Computed values

According to r2SCAN meta-GGA, sulfur incorporated on the nitrogen sublattice in La3AlN (space group R-3m, no. 166) (substitution level 1/7) has a ΔE_sub of -0.32 eV.